formula  system  theory  remark  molecular adsorption energy (negative if bound) [eV]
bare TiN(100) slab  hydridodimethylaluminium adsorbed on a full inhibitor layer of aniline (bound by aniline → C6H6N* + ½ H2; 4.5 per nm²), 1.78 nm² cell  optB88-vdW//r2SCAN+rVV10  not checked against measurements  -0.60
bare Cu(111)  H2 adsorbed on a full inhibitor layer of butanoic acid (bound by nPrCOOH → C4H7O2* + ½ H2; 6.1 per nm²), 1.48 nm² cell  rev-vdW-DF2//r2SCAN+rVV10  r2SCAN+rVV10 missed its lab check on layers' densities and losses  0.01
a-SiO2 with an OH site density of 4.1 sites/nm²  H2O adsorbed on a full inhibitor layer of trimethoxy(phenyl)silane (bound by SiPh(OMe)3 + H* → SiC8H11O2* + CH4O; 2.1 per nm²), 1.45 nm² cell  rev-vdW-DF2//r2SCAN+rVV10  r2SCAN+rVV10 missed its lab check on layers' densities and losses; one patch of a glass that a learned potential made; the slab has a lower form  -0.68
a-HfO2 with an OH site density of 6.7 sites/nm²  tetrakis(ethylmethylamido)hafnium adsorbed on a full inhibitor layer of acetic acid (bound by AcOH + OH* → C2H3O2* + H2O; 6.7 per nm²), 1.19 nm² cell  optB88-vdW//r2SCAN+rVV10  not checked against measurements; one patch of a glass that a learned potential made  -1.29
bare Mo(110) surface  (tert-butylimido)tris(dimethylamido)tantalum adsorbed on a full inhibitor layer of aniline (bound by aniline → C6H6N* + ½ H2; 2.6 per nm²), less one molecule per cell,, 1.54 nm² cell  r2SCAN+rVV10  not checked against measurements; its electronic state is in doubt  -1.16
bare Ru(0001)  (cyclopentadienyl)tris(dimethylamido)hafnium adsorbed on a full inhibitor layer of 1-octanethiol (bound by OctSH → C8H17S* + ½ H2; 5.7 per nm²), less one molecule per cell,, 1.57 nm² cell  optB88-vdW//r2SCAN+rVV10  not checked against measurements; the reference layer relaxed to a lower form  -0.81
Ru(0001) surface covered by disordered RuO2 with 3.8 OH/nm² (Ru native-oxide model)  bis(ethylcyclopentadienyl)ruthenium adsorbed on a full inhibitor layer of acetylacetone (enol) (bound by Hacac + OH* → C5H7O2* + H2O; 2.5 per nm²), less one molecule per cell,, 1.57 nm² cell  optB88-vdW//r2SCAN+rVV10  not checked against measurements; its electronic state is in doubt; one patch of a glass that a learned potential made  -1.54
a-MoO3 with 4.1 OH/nm² (Mo native oxide model)  HfCl4 adsorbed on a full inhibitor layer of ethanol (bound by EtOH + OH* → C2H5O* + H2O; 3.4 per nm²), less one molecule per cell,, 1.46 nm² cell  r2SCAN+rVV10  not checked against measurements; one patch of a glass that a learned potential made  -1.65
O-Mo(PhEt)(PhEt·H)*-modified a-Ta2O5 (4.7 OH per square nanometre), the chemisorbed product of O-H* + Mo(PhEt)2 → O-Mo(PhEt)(PhEt·H)*  H2 adsorbed, 1.27 nm² cell  r2SCAN+rVV10  not checked against measurements; includes a rearrangement of the surface; one patch of a glass that a learned potential made; the precursor's own reaction is doubtful; the slab has a lower form  -0.20
W(110) + (2×1)-O(3-fold hollow) at θ = 1/2  bis(ethylcyclopentadienyl)ruthenium adsorbed on a full inhibitor layer of butanethiol (bound by BuSH → C4H9S* + ½ H2; 5.3 per nm²), 1.70 nm² cell  r2SCAN+rVV10  not checked against measurements  -0.66
bare cubic TaN(100), distorted  HfCl4 adsorbed on a full inhibitor layer of butylphosphonic acid (bound by BuPO3H2 → PC4H10O3* + ½ H2; 5.2 per nm²), less one molecule per cell,, 1.54 nm² cell  optB88-vdW//r2SCAN+rVV10  not checked against measurements; its electronic state is in doubt; the adsorbed precursor has a lower state, perhaps behind a barrier; the ideal slab's distortion is peculiar to this cell; the reference layer relaxed to a lower form  -0.74
a-Al2O3 with an OH site density of 7.2 sites/nm²  bis(acetylacetonato)dioxomolybdenum adsorbed, 2.22 nm² cell  HSE06-D3(BJ)//r2SCAN+rVV10  not checked against measurements; includes a surface proton's move; one patch of a glass that a learned potential made; the slab has a lower form  -2.20